[r2SCAN] c-In2O3, substitutional Li on the In site, C2-symmetric In site, charge -2 (remark: rough, as an atom is too loosely held to be harmonic): Li–O bond-stretching force constant (2 nearest O neighbours) = 0.4 eV/Å², Li–O stretching force constant for the 3rd to 4th nearest O atoms = -0.9 eV/Å², radial spring constant between lithium and the 5th to 6th closest oxygen atoms = -0.9 eV/Å²
[HSE06] monoclinic HfO2 (P2_1/c, no. 14), substitutional Li on the Hf site, charge -3 (remark: rough, as an atom is too loosely held to be harmonic): Li–O stretching force constant for the nearest O atom = 1.5 eV/Å², bond-stretching force constant between lithium and its 2nd closest oxygen atom = 0.5 eV/Å², k_stretch(Li–O) for the 3rd nearest O = -0.5 eV/Å², Li–O stretching force constant for the 4th nearest O atom = -1.1 eV/Å², Li–O stretching force constant for the 5th nearest O atom = -1.1 eV/Å², Li–O stretching force constant for the 6th nearest O atom = -1.0 eV/Å²